DFT results

DD-r²SCAN run on tetragonal SrTiO3 (space group I4/mcm), Cu on Ti's site, net spin 1 μB at charge +2 and 0 μB at charge +1 (remark: a lower electronic state was found; depends on the cell's size; may include a distortion of the host itself; such values missed their lab check) finished: effective phonon energy (charge +2, along the +2/+1 configuration coordinate) = 29 meV, relaxation energy (charge +1, from the geometry of charge +2) = 1.52 eV, Huang Rhys factor (charge +1, from the geometry of charge +2) = 41, effective phonon energy (charge +1, along the +2/+1 configuration coordinate) = 33 meV, emission width at 0 K (electron capture at charge +2) = 0.60 eV